Simulation summary

We ran MACE-MPA-0 (machine-learned potential) on tetragonal SrNbNO2 (P4/mmm) and found that its average volume per atom is 13.7 Å3/atom. We ran HSE on V7Ru (I4/mmm) (-1.5% uniaxial strain along [001]) and found that its average volume per atom is 12.9 Å3/atom. When BaLuCuAlO5 (P4mm) is calculated with MACE-MPA-0 (machine-learned potential), the average volume per atom is 12.8 Å3/atom. When monoclinic Ti5Co2 (C2/c) (+1% uniaxial strain along [010]) is calculated with PET-OMat-S (machine-learned potential), the average volume per atom is 15.3 Å3/atom.